Calculated properties

Task: estimate the transition-state theory on HSE06-D3(BJ)//r2SCAN+rVV10 result for tetrakis(dimethylamido)hafnium adsorbed on a full inhibitor layer of (diethylamino)trimethylsilane (bound by SiMe3(NEt2) + H* → SiC3H9* + C4H11N; 2.5 per nm²), less one molecule per cell, on a-HfO2 slab with 6.7 surface OH per nm² (10 Pa gas pressure, 1.19 nm² cell) (remark: not checked against measurements; one patch of a glass that a learned potential made; with estimated vibrations).
Answer: log10 θ_eq of the intact molecule at 250 °C, neglecting reactions -4.1